DFT results

With r2SCAN+DMFT on the frontier bands at 600 K, we obtain for AgRuO4 (I41/a) (bands: r2scan, kelvin: 600) an instantaneous m<sub>loc</sub> along one axis (DMFT, frontier bands) of 0.99 μB.